Calculated properties

When Ga replacing Si (GaSi) (site 1 of 5) in GeSi5C5Sn (space group #156) (1 in 15) is calculated with PET-OMat-S (machine-learned potential), the substitutional energy is 0.52 eV.

When a (1 0 0)-oriented surface of thorium digermanide (space group #65) (6.0 Å film) is calculated with r2SCAN+D3(BJ)-ATM (remark: doubtful: it includes the strain energy of another functional's geometry), the surface energy is 1.25 J/m2.